{"compound": "InGaAsSb", "space_group": "P3m1", "system": "Pb_{In}, 1 in 9", "method": "GGA-PBEsol", "calculated gap between filled and empty levels [eV]": 0.000}
{"compound": "YScAuAg", "space_group": "P4mm", "system": "(110) surface, 7.3 Å film", "method": "PET-OMAD-S (machine-learned potential)", "surface energy [J/m2]": 1.04}
{"compound": "SrNbO3", "space_group": "I4/mcm", "system": "(100) surface, 5.7 Å film", "method": "PBEsol+DMFT", "calculated band gap [eV]": 0.00}
{"compound": "Fe3Al", "space_group": "Fm-3m", "method": "GGA-PBEsol", "lattice constant a [Å]": 5.662, "measured": "a = 5.792 Å (BiF3 type (D03))"}
{"compound": "Sc₃AgAl₃Ge₂", "space_group": "P31m", "system": "V_{Al}⁰, 27-atom cell, from the pure elements", "method": "SOGGA", "formation energy [eV]": 1.08}
{"compound": "CoPdSi (100) surface", "space_group": "P4/nmm", "system": "10.5 Å film", "method": "GGA-PBEsol", "density of states within about 0.2 eV of the Fermi level [states/eV per atom]": 0.841, "spin polarisation near the Fermi level [%]": -41.29, "largest spin moment on one atom [μB]": 0.817}
{"compound": "Zr₃Ti₂Zn", "system": "(110)-oriented film, about 9 Å thick, with V for the outermost Ti", "method": "HSE", "density of states within about 0.2 eV of the Fermi level [states/eV per atom]": 0.704}
{"compound": "Ti₂Ni₂Sn (100) surface", "space_group": "P4₂/mnm", "system": "10.1 Å film", "method": "HISS", "work function [eV]": 3.70}
{"compound": "CaZrSiGeO₇", "space_group": "P1", "method": "MACE-MPA-0 (machine-learned potential)", "formation energy [eV/atom]": -2.92}
{"compound": "YVO₄", "space_group": "I4₁/amd", "system": "Na_{Y}, 1 in 6", "method": "HLE17", "net spin moment of the cell [μB]": 2.002, "largest spin moment on one atom [μB]": 0.260}
{"compound": "Cs4Pd2TeSe3", "space_group": "Pm", "method": "r2SCAN+D3(BJ)", "formation energy [eV/atom]": -1.02}
{"compound": "TiPdGe", "space_group": "F-43m", "system": "neutral Pd vacancy, 48-atom cell", "method": "GGA-PBEsol", "calculated widest gap near the Fermi level [eV]": 0.318, "calculated gap between filled and empty levels [eV]": 0.318}
{"compound": "SrMg₄ (100) surface", "space_group": "I4/m", "system": "10.8 Å film", "method": "HISS", "calculated band gap [eV]": 0.00}
{"compound": "Au₃AgZn₄", "space_group": "R3̄m", "method": "r²SCAN", "density of states within about 0.4 eV of the Fermi level [states/eV per atom]": 0.230}
{"compound": "Sr4Ga3Ge", "space_group": "Pmm2", "system": "La substituting for Sr (next to 5 Ga and 2 Ge), 1 in 16", "method": "HSE", "density of states within about 0.4 eV of the Fermi level [states/eV per atom]": 0.510}
{"compound": "CdZn₃S₂Te₂ (112̄0) surface", "space_group": "P3m1", "system": "10.3 Å film", "method": "HISS+SOC", "calculated band gap [eV]": 2.49}
{"compound": "Al", "space_group": "P4₁32", "system": "Ge_{Al} (site 1 of 2), 1 in 40", "method": "r²SCAN", "lattice constant a [Å]": 6.905, "mean distance from the doped site to its 12 nearest neighbours [Å]": 2.847, "change in volume per atom [%]": 0.181}
{"compound": "HfZrNi12Sb2", "space_group": "I4/mmm", "method": "r²SCAN", "formation energy [eV/atom]": -0.29}
{"compound": "Hf₄Se (100) surface", "space_group": "I4̄2d", "system": "8.2 Å film", "method": "HSE", "calculated band gap [eV]": 0.00}
{"compound": "Pd₂AgSn₄", "space_group": "R3̄m", "method": "GGA-PBEsol", "bulk modulus [GPa]": 89}
{"compound": "RuOsPO₅", "space_group": "C2/c", "method": "N12", "density of states within about 0.4 eV of the Fermi level [states/eV per atom]": 0.209}
{"compound": "Cu₂CdSiSe₃Te (010) surface", "space_group": "Cm", "system": "12.3 Å film", "method": "HSE", "calculated smallest direct gap [eV]": 2.036}
{"compound": "NaLiTe (100) surface", "space_group": "P4/nmm", "system": "6.7 Å film", "method": "r²SCAN", "surface energy [J/m2]": 0.45}
{"compound": "SrCaZn₂Sn₂", "space_group": "P3m1", "method": "GGA-PBEsol", "formation energy [eV/atom]": -0.54}